Computed values

Compound	Symmetry	System	Method	Result
PdSbAs	Pmn21, no. 31	-0.8% equibiaxial strain in (001)	r2SCAN+SOC	atomic volume 21.1 Å3/atom
VNi	P21/m	+0.8% uniaxial strain along [010]	MEAM (force field)	atomic volume 12.5 Å3/atom
V2Sn	I4/mmm, no. 139	+2% biaxial strain parallel to (100), zero out-of-plane strain	DFT (PBEsol)	density of electronic states g(E) within roughly 0.2 eV on either side of the Fermi level 0.669 states/eV per atom; mean magnitude of the group velocity on the Fermi surface 3.278 10⁵ m/s; ΔE vs. the undeformed cell 13.09 meV atom⁻¹; mean in-plane stress (negative in compression) 6.522 GPa
Rb2La2SSe3	P3m1, no. 156	-	SevenNet-0+D3(BJ) (machine-learned potential)	B_0 36 GPa
MoZn2Al	P4/mmm, no. 123	-	HISS+SOC	atomic volume 14.2 Å3/atom
Pr2Cu2GeSn	P-6m2, no. 187	-	DFT (PBEsol)	mass density 7.753 g/cm^3; ⟨d_NN⟩ 2.717 Å; unit-cell parameter a 4.352 Å; cell parameter along the c axis 7.837 Å; average Pr-site bond length (12 nearest neighbors) 3.187 Å
Ru2Pt3	R-3m, no. 166	+2.4% biaxial strain parallel to (0001), zero out-of-plane strain	DFT (r2SCAN)	⟨d_NN⟩ 2.715 Å; minimum distance from Pt to its nearest neighbors 2.788 Å; maximum first-shell Pt–neighbour separation r_max 2.874 Å
NbMoSe2Te2	P3m1, no. 156	-	r2SCAN+rVV10	unit-cell parameter a 3.501 Å; cell parameter along the c axis 13.60 Å; mass density 6.927 g/cm^3; ⟨d_NN⟩ 2.635 Å